First-principles data

| compound | system | method | remark | Ga 1s BE shift (initial state only) vs. mean Ga BE of the defect-free film [eV] | Ga 1s binding energy shift in the initial-state approximation, relative to the same atom without the defect [eV] |
|---|---|---|---|---|---|
| amorphous mixed oxide of indium, gallium and zinc in the atomic proportions 1:3:2 | Ga atom (bonded to 5 O; to 6 O without the defect; 3.88 Å from the defect) at interstitial H (charge -1; as H on metal; nearest metals In at 1.8 Å, Zn at 2.0 Å, In at 2.8 Å, Ga at 2.9 Å and Zn at 3.2 Å) | r²SCAN | not checked against measurements; a learned potential made the glass; usually not the lowest form at this charge; without the cell's charged background, about 0.2 eV higher per unit of positive charge; with the core hole its sign may differ | -0.45 | 0.00 |
| amorphous InGaZnO4 (cooled at 270 K/ps) | Ga atom (bonded to 4 O; 2.78 Å from the defect) at interstitial H (charge -1; as a hydroxyl; nearest metals Ga at 2.2 Å, Ga at 2.3 Å, Ga at 2.6 Å, Zn at 2.7 Å and Ga at 2.8 Å) | r²SCAN | not checked against measurements; a learned potential made the glass; metals trap two of the electrons, and in HSE06 such forms are almost never as stable as charge +1; includes a lasting rearrangement of the glass; without the cell's charged background, about 0.2 eV higher per unit of positive charge; with the core hole its sign may differ | 0.61 | 0.30 |
| amorphous In-Ga-Zn oxide (In:Ga:Zn = 1:2:1) | Ga atom (bonded to 4 O; 3.25 Å from the defect) at an O vacancy (charge +2; the missing O was bonded to 2 Ga and 1 Zn; nearest metals Zn at 2.1 Å, Ga at 2.7 Å, Ga at 2.9 Å, Ga at 3.3 Å and Ga at 3.3 Å) | r²SCAN | not checked against measurements; a learned potential made the glass; includes a lasting rearrangement of the glass; without the cell's charged background, about 0.2 eV higher per unit of positive charge; with the core hole its sign may differ | 0.29 | 0.03 |
| amorphous Ga2O3 | Ga atom (bonded to 4 O; 2.65 Å from the defect) at interstitial H (charge +1; as a hydroxyl; nearest metals Ga at 2.4 Å, Ga at 2.5 Å, Ga at 2.6 Å, Ga at 2.6 Å and Ga at 2.7 Å) | r²SCAN | not checked against measurements; a learned potential made the glass; without the cell's charged background, about 0.2 eV higher per unit of positive charge; with the core hole its sign may differ | 0.68 | 0.21 |